First-principles data

Task: estimate the MACE-MPA-0 (machine-learned potential) result for VCu₃Ru₅ (Imm2).
Answer: volume 13.1 Å³/atom

Q: What does HSE06 give for YTiPd₆ (Pmm2)?
A: The volume is 16.1 Å³/atom.

Task: estimate the MACE-MPA-0 (machine-learned potential) result for CaY₅Ru₄ (P4/mmm).
Answer: volume 23.4 Å³/atom

Q: What does HSE06 give for BaSI (C2/m)?
A: The volume is 37.5 Å³/atom.